First-principles data

dimerized Si(100)-(2×1) with one terminal Si-H bond per dimer atom, etch step (*Si)2(*SiH)SiBr + H2O(g) → (*Si)2SiBr(OH) + *SiH2 (H2O breaking the Si-Si dimer bond), 1.18 nm² surface cell by r²SCAN+rVV10 (remark: this method missed its lab check on barriers) -> activation barrier (from the adsorbed state) 1.50 eV, transition-state energy (relative to the separated reactants) 1.20 eV, reverse barrier 2.01 eV, overall barrier (largest rise from any state to a later one) 1.50 eV
amorphous HfO2 with 6.7 OH per nm², reaction O-H* + HfCp(NMe2)3 → O-Hf(C5H5)(NMe2)2* + HNMe2 (HfCp(NMe2)3 = (cyclopentadienyl)tris(dimethylamido)hafnium) at a full inhibitor layer of (dimethylamino)trimethylsilane (bound by SiMe3(NMe2) + H* → SiC3H9* + C2H7N; 2.5 per nm²), 1.19 nm² cell by rev-vdW-DF2//r²SCAN+rVV10 (remark: not checked against measurements; a surface atom is drawn up, over an unknown barrier; one patch of a glass that a learned potential made; other bonds change too; the separated products may be too high) -> reaction energy (from the separated reactants to the separated products) 0.22 eV
short-circuited NbN(111)/wz-Zn$_{0.67}$Mg$_{0.33}$O(0001)/NbN(111) heterostructure with each electrode terminated by its N plane, thickness: 8 cation planes, alloy ordering: zigzag chains of the minority cation, electrodes: B1 NbN strained to the film, model: abrupt, single-domain, interface: the one P points away from by r²SCAN+rVV10 (remark: not checked against measurements; an electrode reconstructed) -> areal density of contacts from the film's O to the electrode's Nb 11.0 per nm², shortest length of contacts from the film's O to the electrode's Nb 2.10 Å, mean length of contacts from the film's O to the electrode's Nb 2.26 Å, areal density of contacts from the film's Zn to the electrode's Nb 7.3 per nm², shortest length of contacts from the film's Zn to the electrode's Nb 2.90 Å, mean length of contacts from the film's Zn to the electrode's Nb 2.95 Å
the reaction C2H5* → CH3* + CH2* on Si-terminated tetragonal WSi2(112) by rev-vdW-DF2 (remark: this method missed its lab check) -> activation barrier from the adsorbed reactant 2.48 eV
CF$_2$O on Mo(110) by RPBE//rev-vdW-DF2 (remark: the same calculation in rev-vdW-DF2 missed its lab check on binding energies; some starts fell apart, so it may be short-lived) -> harmonic free energy of adsorption at 10 Pa (200 °C) 0.71 eV, harmonic free energy of adsorption at 10 Pa (300 °C) 0.97 eV, harmonic free energy of adsorption at 10 Pa (400 °C) 1.21 eV
ZrO$_2$ (polar orthorhombic, Pca2_1) with Sc on 6.25% of cation sites and O-site vacancies of which 1.56% of O sites are compensating and 1.56% uncompensated, fully relaxed Zr$_{30}$Sc$_2$O$_{62}$ supercell, one special quasi-random structure by DFT-PBEsol (remark: not checked against measurements) -> mean static permittivity (at fixed strain) 26.6, mean optical permittivity 5.70, static permittivity along the long axis a (at fixed strain) 22.4, static permittivity along b (at fixed strain) 28.2, static permittivity along the polar axis c (at fixed strain) 29.2
atomically adsorbed molybdenum on the Si termination of tetragonal MoSi$_2$(112) after preadsorption of 7.3 Si atoms per nm², surface cell area 1.24 nm² by r²SCAN+rVV10//rev-vdW-DF2 (remark: the same calculation in rev-vdW-DF2 missed its lab check on clean surfaces; the search may have missed a lower arrangement of the layer) -> formation energy (against Mo(s)) -0.24 eV, change in adsorption energy from the clean surface (positive if weaker) -0.88 eV
interstitial Rh in a-SiCN:H with 39 at.% H, cell average, taking the minimum-energy configuration from each cell by DFT-r2SCAN (remark: not checked against measurements; the glass is a bond-switching model) -> transition level above valence band (+1/0) 1.69 eV, transition level above valence band (0/-1) 1.88 eV